First-principles data

## KCoO2 in I-42d, #122, gap: own, wavelength: 589, thickness: 500
r²SCAN+U results
theoretical height of the onset of absorption above the band gap: 0.04 eV
theoretical Kane energy of the transition across the least direct gap: 0.20 eV
spread of the onset of absorption between polarisations: 0.20 eV
absorption coefficient at 589 nm: 0.04 per μm
limiting solar efficiency of a film 500 nm thick: 28.7 %
refractive index at 589 nm: 2.57

## YAl2Ge in P4/mmm, #123
DFT (r2SCAN) results
bulk modulus: 78 GPa

## Cs3CoO3(O2) in Immm
r²SCAN+U results
volume: 24 Å³/atom

## Na4CoO3 in Cc
DFT (r2SCAN) results
spin polarisation of a current along its best direction: 0.0 %
largest altermagnetic splitting: 0.00 eV
mean altermagnetic splitting: 0.000 eV
lead of the best altermagnetic order over the best other: -0.8 meV per magnetic atom

## GeNBr in C2, #5
r²SCAN+rVV10 results
theoretical band gap: 2.7 eV

## ordered Hf0.5Ti0.5NbRu2 in P4/mmm, #123
DFT-PBE results
volume: 16 Å³/atom

## K2MnMo2O8 in P1, #1
r²SCAN+U results
density: 3.37 g/cm³
energy above competing phases: 45 meV/atom

## ThOCl in R-3m, #166
r²SCAN+rVV10 results
net magnetic moment: 0.0 μB/atom